Computed values

PET-OMat-S (machine-learned potential) predicts that TiMoC (I4̄m2) has an average volume per atom of 13 Å^3/atom.